[GGA-PBE] (010) ScGaN2 surface in Pmmn, 9.0 Å thick: mean distance to the closest neighbouring atom = 2.152 Å, extent of the slab's atomic coordinates along the surface normal = 6.690 Å, shortest nearest-neighbor distance = 2.122 Å
[GGA-PBE] CeCu2Ge2 in I4/mmm, (100) surface, 4.2 Å film: mean distance to the closest neighbouring atom = 2.556 Å, shortest nearest-neighbor distance = 2.436 Å
[GGA-PBE] (010) KSb surface in P21/c, 14.2 Å thick: mean distance to the closest neighbouring atom = 3.206 Å, extent of the slab's atomic coordinates along the surface normal = 12.90 Å, shortest nearest-neighbor distance = 2.765 Å
[GGA-PBEsol] (11-20) RuIr surface in R-3m, 4.0 Å thick: mean distance to the closest neighbouring atom = 2.510 Å, extent of the slab's atomic coordinates along the surface normal = 2.474 Å, shortest nearest-neighbor distance = 2.432 Å
[GGA-PBEsol] Pt3TeSSe4, sheet: mean distance to the closest neighbouring atom = 2.477 Å, out-of-plane distance between the outermost atoms = 2.928 Å, a = 3.709 Å, unit cell dimension b = 19.26 Å, mean bond length at the S site for 3-fold coordination = 2.411 Å, mean bond length at the Te site for 3-fold coordination = 2.623 Å
[PBE+D3(BJ)] BiInSe3 in R3m, atomically thin sheet, 2L: mean distance to the closest neighbouring atom = 2.796 Å, out-of-plane distance between the outermost atoms = 16.06 Å, average interlayer spacing = 9.373 Å
[GGA-PBE] (100) In2GaAl2Sb5 surface in Imm2, 4.5 Å thick: mean distance to the closest neighbouring atom = 2.689 Å, extent of the slab's atomic coordinates along the surface normal = 2.963 Å, shortest nearest-neighbor distance = 2.643 Å
[GGA-PBE] (010) Cd3SSeTe surface in Cm, 6.6 Å thick: mean distance to the closest neighbouring atom = 2.597 Å, extent of the slab's atomic coordinates along the surface normal = 5.036 Å, shortest nearest-neighbor distance = 2.495 Å